First-principles data

crystal & space group & theory & magnetic moment [Bohr magnetons per atom] \\
\hline
Co5Ni4Ir & P1 & r2SCAN meta-GGA & 1.30 \\
Y11Mg9Ag4 & Cmmm & r2SCAN meta-GGA & 0.00 \\
RbFeSi3O8 & P-1 & r2SCAN+U & 0.00 \\
Ca2BiFeO6 & C2/m & r2SCAN+U & 0.00 \\
LiNiPdF6 & P42nm & r2SCAN+U & 0.00 \\
K2Cu3P4O12F4 & P21/c & r2SCAN meta-GGA & 0.04 \\
CsYbCoO3 & Cmcm & r2SCAN+U & 0.00 \\
Y6Co2Al & Immm & r2SCAN meta-GGA & 0.04 \\
NaPbCuF6 & P312 & r2SCAN meta-GGA & 0.00 \\
HfTiFe2Ir2Al2 & P-4m2 & r2SCAN meta-GGA & 0.00 \\
MgPd8Au2 & C2/m & r2SCAN meta-GGA & 0.08 \\
YbPtO3 & Cmcm & r2SCAN meta-GGA & 0.00 \\